First-principles data

At the WC level, LuAlTa2O8 [P2, monoclinic] (remark: doubtful: it includes the strain energy of another functional's geometry) shows a ΔE_mix vs. P2/c LuTaO4 and P2/c AlTaO4 of 48.75 meV atom⁻¹.